ordered Li0.2K0.4Rb0.4F in C2/m, no. 12; r²SCAN; mean distance from the Li site to its 6 nearest neighbours: 2.378 Å
LiAgO2 in C2/m, no. 12; HSE; mean distance from the Li site to its 6 nearest neighbours: 2.197 Å